DFT results

When stannite-type Cu₂ZnSiS₄ is calculated with DFT-HSE06, the calculated widest gap near the Fermi level is 2.586 eV and the calculated gap between filled and empty levels is 2.586 eV. Experimentally, Cu2ZnSiS4 (wurtz-stannite, Pmn21) has a band gap of 2.97 eV (300 K, indirect). We ran HSEsol on a Te substitutional on Al (Te_Al) in tetragonal MgAl₂O₄ (space group I4₁/amd, tetragonal) (site fraction 1/8) and found that its calculated widest gap near the Fermi level is 1.621 eV, its calculated gap between filled and empty levels is 1.621 eV, its net spin moment of the cell is 1 μB and its largest spin moment on one atom is 0.504 μB. When a Cl substitutional on Se (Cl_Se) in tetragonal MnSe (space group P4/nmm, tetragonal) (site fraction 1/16) is calculated with DFT-HSE06, the calculated widest gap near the Fermi level is 2.599 eV and the calculated gap between filled and empty levels is 0.000 eV. When undoped MnSe (NaCl type, Fm-3m) is measured, the band gap is 2.5 eV. We ran DFT-HSE06 on a neutral Ni antisite on the Sc site (Ni_Sc) (next to 6 Br) in rhombohedral Sc₇NiBr₁₂ (space group R3̄, rhombohedral) (40-atom simulation cell) (remark: doubtful) and found that its calculated widest gap near the Fermi level is 0.948 eV and its calculated gap between filled and empty levels is 0.617 eV. When a neutral O vacancy (next to 4 In) in In4SnO8 (space group C2/m) (26-atom cell) is calculated with revPBE0, the calculated widest gap near the Fermi level is 2.629 eV and the calculated gap between filled and empty levels is 2.629 eV. When a Cs substitutional on Ba (Cs_Ba) in tetragonal BaWO₄ (site fraction 1/4) is calculated with DFT-PBEsol, the calculated widest gap near the Fermi level is 4.573 eV and the calculated gap between filled and empty levels is 0.000 eV. When a P substitutional on Te (P_Te) (site 2 of 2) in monoclinic ordered AgGaSe₀.₅Te₁.₅ (space group C2, monoclinic) (site fraction 1/12) is calculated with DFT-r2SCAN, the calculated widest gap near the Fermi level is 0.776 eV and the calculated gap between filled and empty levels is 0.000 eV. We ran DFT-HSE06 on monoclinic Ga₂S₃ (space group Cc, monoclinic) and found that its calculated widest gap near the Fermi level is 2.921 eV and its calculated gap between filled and empty levels is 2.921 eV. When Ga2S3 (Cc) is measured, the band gap is 3.2 eV. We ran DFT-HSE06 on O substituting for F in Na2TiF6 (space group P-31m) (1 in 18) and found that its calculated widest gap near the Fermi level is 3.567 eV, its calculated gap between filled and empty levels is 3.567 eV, its net spin moment of the cell is 1 μB and its largest spin moment on one atom is 0.848 μB. We ran SOGGA on spinel GeCu2O4 (space group I41/amd) (remark: doubtful) and found that its calculated widest gap near the Fermi level is 0.344 eV. We ran DFT-HSE06 on a neutral Cu monovacancy (V_Cu) in orthorhombic Cs₂AgCuO₄ (space group Amm2, orthorhombic) (32-atom simulation cell) (remark: doubtful) and found that its calculated widest gap near the Fermi level is 1.115 eV. When Li3ClI2 (space group Imm2) is calculated with GW (G₀W₀@r²SCAN), the calculated widest gap near the Fermi level is 6.460 eV and the calculated gap between filled and empty levels is 6.460 eV. When a N substitutional on O (N_O) (site 1 of 2) in tetragonal ScGe₂TaO₈ (space group I4̄m2, tetragonal) (site fraction 1/32) is calculated with WC (remark: doubtful), the calculated widest gap near the Fermi level is 2.497 eV. When tetragonal ordered In₀.₄Ga₀.₄Al₀.₂As (space group I4̄m2, tetragonal) is calculated with M08-SO, the calculated widest gap near the Fermi level is 2.258 eV and the calculated gap between filled and empty levels is 2.258 eV. We ran DFT-PBEsol on wurtz-stannite MgCu₂SiSe₄ and found that its calculated widest gap near the Fermi level is 0.864 eV and its calculated gap between filled and empty levels is 0.864 eV. We ran DFT-HSE06 on an Al substitutional on Ge (Al_Ge) in trigonal GeSb₄S₇ (space group P3̄m1, trigonal) (site fraction 1/4) and found that its calculated widest gap near the Fermi level is 0.437 eV and its calculated gap between filled and empty levels is 0.000 eV. We ran DFT-r2SCAN on a neutral Ga antisite on the Si site (Ga_Si) in trigonal CdGa₂SiO₆ (space group P3̄m1, trigonal) (40-atom simulation cell) and found that its calculated widest gap near the Fermi level is 1.603 eV and its calculated gap between filled and empty levels is 0.000 eV. When a neutral S-on-Mo antisite (next to 5 S and 1 Se) in Mo5S6Se4 (space group Cm) (30-atom cell) is calculated with r²SCAN+D3(BJ), the calculated widest gap near the Fermi level is 0.296 eV and the calculated gap between filled and empty levels is 0.296 eV. We ran DFT-HSE06 on a N substitutional on S (N_S) (site 2 of 4) in monoclinic SrB₂S₄ (space group Cc, monoclinic) (site fraction 1/24) and found that its calculated widest gap near the Fermi level is 2.032 eV, its calculated gap between filled and empty levels is 2.032 eV and its net spin moment of the cell is 1 μB. When C substituting for N (site 2 of 4) in InGa3Al2N6 (space group Pmm2) (1 in 12) is calculated with PBEsol0 (remark: doubtful: the moment doesn't fit the electron count, so bands are partly filled on this k-mesh), the calculated widest gap near the Fermi level is 1.976 eV, the calculated gap between filled and empty levels is 0.000 eV, the net spin moment of the cell is 0.778 μB and the largest spin moment on one atom is 0.311 μB. We ran TM on a F substitutional on O (F_O) (site 6 of 6) in monoclinic Sr₂H₃B₅O₁₁ (space group C2, monoclinic) (site fraction 1/22) and found that its calculated widest gap near the Fermi level is 4.090 eV and its calculated gap between filled and empty levels is 0.000 eV. When a Ge substitutional on P (Ge_P) in orthorhombic NaHgPO₄ (space group Cmcm, orthorhombic) (site fraction 1/4) is calculated with r²SCAN+D3(BJ), the calculated widest gap near the Fermi level is 1.907 eV and the calculated gap between filled and empty levels is 0.000 eV. When bixbyite In₂O₃ is calculated with vdW-DF2, the calculated widest gap near the Fermi level is 1.099 eV and the calculated gap between filled and empty levels is 1.099 eV. Experimentally, it has a band gap of 2.7 eV (300 K, indirect). We ran r²SCAN+D3(BJ)-ATM on a neutral Cd monovacancy (V_Cd) (site 3 of 5) in monoclinic MgCd₅S₄Te₂ (space group Cm, monoclinic) (36-atom simulation cell) (remark: doubtful: the moment doesn't fit the electron count, so bands are partly filled on this k-mesh) and found that its calculated widest gap near the Fermi level is 0.715 eV and its calculated gap between filled and empty levels is 0.000 eV.